Simulation summary

Calculations on a Fe_Si center in orthorhombic Si2CN4 (Aea2) with DFT (r2SCAN) yield a Bader charge on Fe for defect charge state q = 0 of 1.64 e, a Bader charge on Fe for defect charge state q = -1 of 1.64 e and a Bader charge on Fe for defect charge state q = -2 of 1.30 e.